* TiVO4 (titanium vanadium oxide) (Pca21): PBEsol+DMFT max. long-lived d moment (PM state) 0.940 Bohr magnetons, instantaneous d-shell moment (maximum over sites) 1.543 Bohr magnetons
* Ba2SnBi2 intermetallic (Immm), (001) face, t_film = 15.3 Å: HISS E_vac − E_F 1.32 eV